{"formula": "Cd4SeSTe2", "sg": "Pm", "xc": "Stillinger-Weber (force field)", "alloy formation enthalpy from the P3m1 parent compounds Cd2SeTe and Cd2STe [meV atom⁻¹]": 0.190}